DFT results

[r²SCAN] Sn2Au7Ca2 [C2/m, no. 12]: shortest Au–Au bond length = 2.77 Å, shortest Au–Sn bond length = 2.77 Å, shortest Ca–Au bond length = 3.08 Å
[r²SCAN] AuAgMg3 [Pm-3m, no. 221]: shortest Mg–Au bond length = 2.80 Å, shortest Mg–Ag bond length = 2.91 Å, shortest Mg–Mg bond length = 3.01 Å
[r²SCAN] Zn2Pd5P [Pbam, no. 55]: shortest Pd–P bond length = 2.34 Å, shortest Pd–Zn bond length = 2.56 Å
[r2SCAN+rVV10] BiY4Se3 [Cmmm, no. 65]: shortest Y–Se bond length = 2.83 Å, shortest Y–Bi bond length = 3.05 Å
[r²SCAN] InRh5Fe4 [P4/mmm, no. 123]: shortest Fe–Rh bond length = 2.55 Å, shortest Rh–In bond length = 2.83 Å
[r²SCAN] Al2Pt4La3 [C2/m, no. 12]: shortest Pt–Al bond length = 2.54 Å, shortest La–Pt bond length = 2.97 Å
[r²SCAN] TaLu3O7 [P-1, no. 2]: shortest Ta–O bond length = 1.95 Å, shortest Lu–O bond length = 2.14 Å
[r²SCAN] Pd4RuTi5 [P4/mmm, no. 123]: shortest Ti–Ru bond length = 2.61 Å, shortest Ti–Pd bond length = 2.72 Å
[r²SCAN] HfNa2GeSe4 [P2/m, no. 10]: shortest Hf–Se bond length = 2.66 Å, shortest Ge–Se bond length = 2.78 Å, shortest Na–Se bond length = 2.94 Å
[r²SCAN] Pd3RhLa4 [Pmm2, no. 25]: shortest La–Rh bond length = 2.76 Å, shortest Pd–Pd bond length = 2.97 Å, shortest La–Pd bond length = 3.05 Å
[r2SCAN+rVV10] C10H2F4O2S [P-1, no. 2]: shortest C–H bond length = 1.08 Å, shortest C–F bond length = 1.33 Å, shortest C–C bond length = 1.36 Å, shortest C–O bond length = 1.37 Å, shortest C–S bond length = 1.71 Å
[r2SCAN+U] CrAlIn2O6 [R3, no. 146]: shortest Al–O bond length = 1.89 Å, shortest Cr–O bond length = 1.98 Å, shortest In–O bond length = 2.10 Å
[r2SCAN+rVV10] C18H12N4 [P-1, no. 2]: shortest C–H bond length = 1.08 Å, shortest C–N bond length = 1.16 Å, shortest C–C bond length = 1.38 Å
[r²SCAN] Mg2Ir5B2As [P4/mbm]: shortest Ir–B bond length = 2.16 Å, shortest Ir–As bond length = 2.60 Å, shortest Mg–B bond length = 2.66 Å
[r²SCAN] Hf4AlGe7 [I-4m2]: shortest Ge–Ge bond length = 2.64 Å, shortest Al–Ge bond length = 2.67 Å, shortest Hf–Ge bond length = 2.72 Å
[r2SCAN+rVV10] monoammine lithium borohydride (Li(NH3)BH4) [Pnma, no. 62]: shortest N–H bond length = 1.02 Å, shortest B–H bond length = 1.22 Å, shortest Li–H bond length = 1.96 Å
[r²SCAN] ScY3C2S2 [P3m1, no. 156]: shortest Sc–C bond length = 2.43 Å, shortest Y–C bond length = 2.49 Å, shortest Sc–S bond length = 2.71 Å, shortest Y–S bond length = 2.83 Å
[r2SCAN+rVV10] NpAgNaSe3 [Cmcm, no. 63]: shortest Ag–Se bond length = 2.56 Å, shortest Np–Se bond length = 2.85 Å, shortest Na–Se bond length = 3.05 Å
[r²SCAN] yttrium molybdate (Y2Mo3O12) [C2/c, no. 15]: shortest Mo–O bond length = 1.74 Å, shortest Y–O bond length = 2.32 Å
[r2SCAN+rVV10] K3Y3HfSe8 [R-3m]: shortest Hf–Se bond length = 2.71 Å, shortest Y–Se bond length = 2.85 Å, shortest K–Se bond length = 3.25 Å
[r2SCAN+rVV10] TlZnPuS3 [Cmcm]: shortest Zn–S bond length = 2.30 Å, shortest Pu–S bond length = 2.78 Å, shortest Tl–S bond length = 3.27 Å
[r²SCAN] Fe3Mn9Y [C2/m, no. 12]: shortest Fe–Fe bond length = 2.39 Å, shortest Mn–Fe bond length = 2.39 Å, shortest Mn–Mn bond length = 2.54 Å, shortest Y–Mn bond length = 3.14 Å
[r2SCAN+rVV10] Cu2HgSnTe2Se2 [Fmm2]: shortest Cu–Se bond length = 2.43 Å, shortest Cu–Te bond length = 2.55 Å, shortest Sn–Se bond length = 2.61 Å, shortest Hg–Se bond length = 2.71 Å
[r2SCAN+rVV10] PdIrBa6 [C2/m, no. 12]: shortest Ba–Ir bond length = 3.04 Å, shortest Ba–Pd bond length = 3.15 Å
[r2SCAN+rVV10] Sb4O5Cl2 [P21/c]: shortest Sb–O bond length = 1.91 Å, shortest Sb–Cl bond length = 2.85 Å
[r2SCAN+rVV10] CsSbCl4F2 [P4_2/m, no. 84]: shortest Sb–F bond length = 1.94 Å, shortest Sb–Cl bond length = 2.36 Å, shortest Cs–F bond length = 3.19 Å
[r²SCAN] Cu4Au2Ga [Cmmm]: shortest Cu–Cu bond length = 2.51 Å, shortest Cu–Ga bond length = 2.54 Å, shortest Cu–Au bond length = 2.61 Å
[r2SCAN+U] CaFe3Si2O8(OH) [Pnma]: shortest H–O bond length = 0.98 Å, shortest Si–O bond length = 1.60 Å, shortest Fe–O bond length = 1.96 Å, shortest Ca–O bond length = 2.30 Å
[r²SCAN] CrSr2O5 [C2/m, no. 12]: shortest Cr–O bond length = 1.63 Å, shortest Sr–O bond length = 2.29 Å
[r²SCAN] PaCuKS4 [P2_1/m, no. 11]: shortest Cu–S bond length = 2.24 Å, shortest Pa–S bond length = 2.56 Å, shortest K–S bond length = 3.14 Å
[r2SCAN+rVV10] Y2TbRb3Te6 [C2/m, no. 12]: shortest Y–Te bond length = 3.10 Å, shortest Tb–Te bond length = 3.11 Å, shortest Rb–Te bond length = 3.61 Å
[r2SCAN+rVV10] cubic perovskite barium zirconium trisulfide: shortest Zr–S bond length = 2.51 Å, shortest Ba–S bond length = 3.54 Å